Computed values

the yttrium silver platinum phosphide Y2Ag3Pt3P2 (space group Fmm2) was studied in PET-MAD-S 1.6 (machine-learned potential), where its GH equals 48.11 GPa, its Young's modulus (Voigt–Reuss–Hill average) equals 125.5 GPa, its highest zone-center phonon frequency of the computed cell equals 334.9 1/cm, its mixing enthalpy with respect to P4mm YPt3P and P4mm YAg3P equals 109.0 meV/atom, its Hill-averaged Poisson ratio equals 0.304 and its polycrystalline P-wave velocity equals 4.072 km s⁻¹.
CsPSSe2 (space group Immm) was studied in PET-OMAD-S (machine-learned potential), where its GH equals 4.13 GPa, its Young's modulus (Voigt–Reuss–Hill average) equals 10.56 GPa, its Hill-averaged Poisson ratio equals 0.279, its polycrystalline P-wave velocity equals 1.907 km s⁻¹, its isotropic aggregate VS equals 1.056 km s⁻¹ and its elastic-constant Debye temperature TD equals 110.6 K.
CuAl2SbSe2 (space group I-4m2) was studied in PET-OMAD-S (machine-learned potential), where its GH equals 24.24 GPa, its Young's modulus (Voigt–Reuss–Hill average) equals 64.40 GPa, its C11 equals 106.2 GPa, its C12 equals 32.94 GPa, its C13 equals 52.92 GPa and its C33 equals 74.97 GPa.
the calcium tungsten oxide Ca2WO5 (space group C2) was studied in PET-OMAD-S (machine-learned potential), where its GH equals 29.94 GPa, its Young's modulus (Voigt–Reuss–Hill average) equals 80.58 GPa, its Hill-averaged Poisson ratio equals 0.346, its polycrystalline P-wave velocity equals 5.133 km s⁻¹, its isotropic aggregate VS equals 2.491 km s⁻¹ and its elastic-constant Debye temperature TD equals 339.4 K.
CdHg2SSe2 (space group Cmc21) was studied in DFT (PBEsol), where its GH equals 14.65 GPa, its Young's modulus (Voigt–Reuss–Hill average) equals 40.32 GPa, its Hill-averaged Poisson ratio equals 0.376, its polycrystalline P-wave velocity equals 3.219 km s⁻¹, its isotropic aggregate VS equals 1.436 km s⁻¹ and its elastic-constant Debye temperature TD equals 160.0 K.
Within PET-MAD-S 1.6 (machine-learned potential), Ga2Al5P4As3 (space group R3m) is found to have a GH of 44.33 GPa, a Young's modulus (Voigt–Reuss–Hill average) of 110.8 GPa, a C11 of 140.8 GPa, a C12 of 44.46 GPa, a C13 of 35.22 GPa and a C33 of 152.1 GPa.
Within PET-MAD-S 1.6 (machine-learned potential), Mo4B2SnGe (space group P-6m2) is found to have a GH of 110.3 GPa, a Young's modulus (Voigt–Reuss–Hill average) of 276.1 GPa, a C11 of 313.3 GPa, a C12 of 107.2 GPa, a C13 of 127.3 GPa and a C33 of 312.8 GPa.
the potassium sodium gold sulfide KNa2AuS2 (space group Pnnm) was studied in SevenNet-l3i5 (machine-learned potential) (remark: doubtful: it relaxed to a cell whose proportions differ from the given one's by over 8%), where its GH equals 6.98 GPa, its Young's modulus (Voigt–Reuss–Hill average) equals 18.72 GPa, its Hill-averaged Poisson ratio equals 0.341, its polycrystalline P-wave velocity equals 2.915 km s⁻¹, its isotropic aggregate VS equals 1.431 km s⁻¹ and its elastic-constant Debye temperature TD equals 157.4 K.